triiron nitride [P6322] / PBEsol+SOC / magnetic moment per atom: 1.53 μB/atom [experimental value: saturation moment per atom = 1.51 μB (average per Fe atom)]
Sb2Ga2Al3As7 [R3m] / r2SCAN+D3(BJ) / volume per atom: 25.3 Å^3/atom
SiSn [Cm], at p = 1.5 GPa / HSEsol / volume per atom: 25.6 Å^3/atom
BaCaPF [P4/nmm] / HSE / lowest q = 0 optical phonon frequency ν_opt (minus sign if imaginary): 35.67 cm⁻¹
TiHf2NbC2 [Pm] / HISS / DOS near EF (about ±0.2 eV): 0.406 states/eV per atom
In2GaAlSe4 [C2], under biaxial strain of +3% in the (001) plane / PET-MAD-S 1.6 (machine-learned potential) (remark: doubtful: it relaxed to a cell whose proportions differ from the given one's by over 8%) / E_strained − E_unstrained: 6.516 meV per atom / mean in-plane normal stress in the tension-positive convention: 1.133 GPa
Nb3Co2In3 [P-62m] / HSE / formation energy from the elements: -0.07 eV per atom
Cu2In [Cmcm], (001)-plane biaxial strain: +1.5%, cell clamped out of plane / GGA-PBEsol / DOS near EF (about ±0.2 eV): 0.283 states/eV per atom / E_strained − E_unstrained: 3.695 meV per atom / mean in-plane normal stress in the tension-positive convention: 2.594 GPa
TaNbMoP3 [R3] / r²SCAN / DOS near EF (about ±0.2 eV): 0.404 states/eV per atom
CrSnO2 [P63/mmc], under biaxial strain of -0.75% in the (11-20) plane / DFT-LDA / computed energy band gap: 0.00 eV
NbNiPt [C2/c], (001)-plane biaxial strain: +4.5%, cell clamped out of plane / AM05 / DOS near EF (about ±0.2 eV): 0.776 states/eV per atom
NbIrCo2 [P4/mmm], +0.8% biaxial strain in the (110) plane / r²SCAN / lowest q = 0 optical phonon frequency ν_opt (minus sign if imaginary): 146.5 cm⁻¹ / dimensionless electron–phonon coupling λel-ph: 0.216 / electronic MFP λe (T = 300 K): 12.45 nm
K2H2S [C2/c] / r²SCAN / lowest q = 0 optical phonon frequency ν_opt (minus sign if imaginary): 47.90 cm⁻¹
LiMoOsAl [F-43m] / DFT-LDA / DOS near EF (about ±0.2 eV): 0.132 states/eV per atom
Ir2CuPtAl4 [C222] / r²SCAN / DOS near EF (about ±0.4 eV): 0.302 states/eV per atom / highest zone-center phonon frequency of the computed cell: 481.4 cm⁻¹ / energy relative to the composition-weighted average of IrCuAl2 and IrPtAl2 in their Cmme forms: -29.24 meV per atom
Ga5AlN2P4 [P3m1], on the lattice of Ga5AlN2As4 / HSE / computed energy band gap: 0.00 eV
copper(I) dicyanamide [Cmcm] / HSE06+D3 / maximum first-shell bond length around nitrogen: 1.280 Å
TiWPtAl3 [Amm2], uniaxial [010] strain of -2% / GGA-PBEsol / computed energy band gap: 0.00 eV
Sc4PAsBi2 [P2/m], at 1.5 GPa / HSE / volume per atom: 22.5 Å^3/atom
B11 TiCu, under biaxial strain of +1.5% in the (110) plane / HSE (remark: without LO-TO splitting) / highest phonon wavenumber at q = 0 (without LO–TO splitting): 311 cm⁻¹
Mo4Al [I4/m] / HSE / DOS near EF (about ±0.2 eV): 0.437 states/eV per atom
MgGeP2O8 [C2/m], +1% uniaxial strain along [001] / r²SCAN / unit cell dimension a: 7.670 Å / cell parameter along the b axis: 5.135 Å / c lattice constant: 6.425 Å / mass per unit volume: 3.765 g/cm³ / nearest-neighbor distance averaged over all atoms: 1.591 Å / min. Mg–1NN distance: 1.968 Å
Cd3In2GaP3Se3 [Cm] / HISS+SOC / volume per atom: 25.6 Å^3/atom
CaAlF6 [Fm-3m], uniaxial [111] strain of +1.5% / WC / DOS near EF (about ±0.2 eV): 1.399 states/eV per atom